Computed values

gaseous Rh(O2CH), name: (formato)rhodium by ωB97X-D3(BJ) → zero point energy (ZPE) 0.630 eV, lowest normal-mode frequency (harmonic) 212 cm⁻¹, highest harmonic vibrational frequency 3055 cm⁻¹
gaseous WO(OMe)2, name: dimethoxooxotungsten by ωB97X-D3(BJ) → zero point energy (ZPE) 2.373 eV
gaseous TaO(OMe)3⁺, doublet, cation of: trimethoxooxotantalum by ωB97X-D3(BJ) → zero point energy (ZPE) 3.493 eV
gaseous GeClBr3⁻, doublet, anion of: tribromochlorogermane by ωB97X-D3(BJ) → zero point energy (ZPE) 0.088 eV, lowest normal-mode frequency (harmonic) 34 cm⁻¹, highest harmonic vibrational frequency 368 cm⁻¹
gaseous RuH2⁻, quartet, anion of: ruthenium dihydride by ωB97X-D3(BJ) → zero point energy (ZPE) 0.194 eV
gaseous TaCl2Br2⁻, triplet, anion of: dibromodichlorotantalum by ωB97X-D3(BJ) → zero point energy (ZPE) 0.088 eV, lowest normal-mode frequency (harmonic) 27 cm⁻¹, highest harmonic vibrational frequency 343 cm⁻¹
gaseous BaBr⁺, singlet, cation of: barium monobromide by ωB97X-D3(BJ) → zero point energy (ZPE) 0.016 eV, ω_harm 264 cm⁻¹
gaseous BCl(OMe), name: chloro(methoxo)boron by ωB97X-D3(BJ) → zero point energy (ZPE) 1.265 eV, lowest normal-mode frequency (harmonic) 87 cm⁻¹, highest harmonic vibrational frequency 3166 cm⁻¹
gaseous GeEt2Cl2⁻, doublet, anion of: dichlorodiethylgermane by ωB97X-D3(BJ) → zero point energy (ZPE) 3.617 eV
gaseous AuS⁻, singlet, anion of: gold monosulfide by ωB97X-D3(BJ) → zero point energy (ZPE) 0.025 eV, ω_harm 396 cm⁻¹
gaseous InMe(OiPr)⁻, singlet, anion of: isopropoxo(methyl)indium by ωB97X-D3(BJ) → zero point energy (ZPE) 3.552 eV
gaseous Ge(OH)2⁺, doublet, cation of: dihydroxogermanium by ωB97X-D3(BJ) → zero point energy (ZPE) 0.730 eV, lowest normal-mode frequency (harmonic) 228 cm⁻¹, highest harmonic vibrational frequency 3792 cm⁻¹
gaseous InBr3(SMe2), name: tribromo(dimethyl sulfide)indium by ωB97X-D3(BJ) → zero point energy (ZPE) 2.198 eV
gaseous Zr(CF3)Cl3⁻, doublet, anion of: trichloro(trifluoromethyl)zirconium by ωB97X-D3(BJ) → zero point energy (ZPE) 0.419 eV, lowest normal-mode frequency (harmonic) 40 cm⁻¹, highest harmonic vibrational frequency 1155 cm⁻¹
gaseous Zr(NMe2), name: (dimethylamido)zirconium by ωB97X-D3(BJ) (remark: a ground state's spin is unsure) → zero point energy (ZPE) 2.219 eV
gaseous TiH2F⁻, triplet, anion of: fluorodihydridotitanium by ωB97X-D3(BJ) → zero point energy (ZPE) 0.266 eV